Computed values

formula & symmetry & system & functional & remark & substitution energy [eV] \\
\hline
HgInAsSe & R3m & Ti replacing In (TiIn), 1 out of 7 & r²SCAN+D3(BJ) & doubtful: the run may have ended in a false, metastable or unconverged electronic or spin state & 0.0 \\
MgTiRh4Zn2 & P4/mmm & Ga substituting for Zn (site 1 of 2), 1 in 8 & r2SCAN & - & -1.0 \\
Mo$_{2}$Ga$_{2}$C & P6$_{3}$/mmc & Sn replacing Ga (SnGa), 1 out of 16 & PET-OMAD-S (machine-learned potential) & - & 0.2 \\
V$_{6}$IrAl & Pm$\bar{3}$ & Ag replacing Ir ($\mathrm{Ag_{Ir}}$), 1 out of 4 & HSE06 & - & 4.0 \\
YSeF & P4/nmm & Cl substituting for F, 1 in 16 & r²SCAN+D3(BJ)-ATM & - & 3.3 \\
Mg$_{2}$WRh$_{3}$ & P4/mmm & Ru replacing Rh (RuRh) (next to 8 Mg and 4 Rh), 1 out of 12 & HSE06 & - & 1.9 \\
TiTa5 & P21/m & Hf substituting for Ti, 1 in 4 & PBEsol & - & 0.2 \\
CsTlIn2I4 & P2/m & Ba substituting for Cs, 1 in 4 & PET-MAD-S 1.6 (machine-learned potential) & - & -1.1 \\
Sn2Si5 & P1 & P substituting for Si (site 7 of 10), 1 in 20 & r2SCAN & - & 0.4 \\
Cu2CdO4 & I41/a & Al substituting for Cd, 1 in 4 & r²SCAN+SOC & - & -3.1 \\
PtSTe & Pm & Bi replacing Te (BiTe) (site 1 of 4), 1 out of 8 & rVV10 & - & 0.1 \\
1T-HfTe$_{2}$ & - & Sn replacing Te (SnTe), 1 out of 18 & r²SCAN+D3(BJ) & - & 2.7 \\
MoN & P6$_{3}$/mmc & Au replacing Mo (AuMo) (site 2 of 2), 1 out of 16 & HSE06 & - & 6.2 \\
Cu$_{2}$GeS$_{3}$ & Imm2 & Cl replacing S (ClS) (next to 3 Cu and 1 Ge), 1 out of 15 & r2SCAN & - & 0.5 \\
laitakarite (Bi$_{4}$Se$_{3}$) & R$\bar{3}$m & O replacing Se (OSe) (3-fold site), 1 out of 12 & vdW-DF2 & - & -0.8 \\
In$_{2}$Ga$_{4}$As$_{3}$Sb$_{3}$ & P31m & Si replacing As (SiAs), 1 out of 9 & PET-OMat-S (machine-learned potential) & - & 1.0 \\
Cd2Hg3Zn2Te7 & Cm & Cl substituting for Te (site 3 of 7), 1 in 21 & r2SCAN & doubtful & 0.2 \\
AuGaTe2 & P1 & Bi substituting for Te (site 1 of 4), 1 in 12 & LDA & doubtful: it includes the strain energy of another functional's geometry & 0.5 \\
La$_{8}$As$_{4}$PSe$_{3}$ & R$\bar{3}$m & Y replacing La (YLa) (next to 3 As and 3 Se), 1 out of 16 & r2SCAN & - & 0.3 \\
BaLaCuS3 & Pnma & Cd substituting for Cu, 1 in 8 & r²SCAN+SOC & doubtful: it includes the strain energy of another functional's geometry & 1.1 \\
6R-TaSe$_{2}$ & - & Sr replacing Ta (SrTa) (site 1 of 2), 1 out of 8 & rVV10 & - & 0.3 \\
ScAgZrSe4 & Imma & Te substituting for Se (next to 1 Ag, 2 Sc and 1 Zr), 1 in 32 & HSE06 & - & 0.9 \\
Y$_{2}$Ni$_{4}$AlSi$_{3}$ & C222 & Bi replacing Si (BiSi) (4-fold site), 1 out of 9 & PBEsol & - & 1.9 \\
NbNi14Zn & P4/mmm & Co substituting for Ni (site 4 of 5), 1 in 28 & SevenNet-0 (machine-learned potential) & - & 0.4 \\